First-principles data

Mn3Si [Fm-3m]
functional: WC
remark: doubtful
N(E) within ~0.2 eV of E$_{F}$: 1.029 states/eV per atom
average band velocity magnitude at E$_{F}$: 1.808 10⁵ m/s
spin polarisation near the Fermi level: 66.12 %
maximum spin magnetic moment on a single atom: 2.098 Bohr magnetons
experiment: ordered moment 0.2 μB (Heusler type, for Mn, Mn II site, approximate)

triclinic ordered In$_{1.5}$Ga$_{0.5}$S$_{2}$Te [P1]
functional: PET-OMat-S (machine-learned potential)
G$_{H}$: 11.44 GPa
VRH-averaged elastic modulus E: 28.18 GPa
largest normal-mode wavenumber at the simulation cell's Brillouin-zone center: 355.6 cm^-1
energy relative to the composition-weighted average of Ga$_{2}$S$_{2}$Te and In$_{2}$S$_{2}$Te in their Cc forms: 3.284 meV atom⁻¹
Poisson's ratio (Voigt–Reuss–Hill average): 0.232
longitudinal wave velocity of the polycrystalline aggregate: 2.775 km/s

theta-alumina, uniaxial [100] strain of +2.4%, laterally clamped
functional: MS2
theoretical minimum direct band gap: 5.189 eV
experiment: unstrained Al2O3 (α (sapphire), R-3c): band gap 8.8 eV

cubic Pd$_{2}$CuAs [Fm$\bar{3}$m]
functional: vdW-DF
remark: doubtful: it includes the strain energy of another functional's geometry
ΔE$_{f}$: -0.06 eV/atom

trigonal GaB$_{2}$NP$_{2}$ [P3m1]
functional: DFT (r2SCAN)
electron effective mass m*: 0.24 m₀

InGa5AlP7 [R3m]
functional: rev-vdW-DF2
remark: doubtful: it includes the strain energy of another functional's geometry
ΔE$_{f}$: -0.40 eV/atom

cubic BaSrCrTaO$_{6}$ [F$\bar{4}$3m], at p = 2 GPa
functional: hybrid DFT (HSE06)
remark: not the ground state
V/N: 12.5 Å³ per atom

monoclinic ordered BaPdSi$_{1.5}$Ge$_{1.5}$ [C2]
functional: DFT (PBEsol)
bulk modulus B$_{0}$: 86 GPa